First-principles data

Within PBEsol, GeSi$_3$O$_8$ (Immm, no. 71) (+1.5% (010) biaxial strain) (remark: without LO-TO splitting) is found to have a highest zone-center phonon of 874 cm-1.